First-principles data

- KCe(CO3)2 (C2/c): r2SCAN+U electron DOS effective mass 19 m0, effective DOS N_c (T = 300 K) 2.1e+21 cm^-3, E(next same-spin CB) − E(lowest CB) 0.00 eV, opposite-spin CB edge relative to the overall CB minimum 0.75 eV, DOS effective mass m*_DOS (holes) 30 m0, effective density of states in the valence band at 300 K 4.2e+21 cm^-3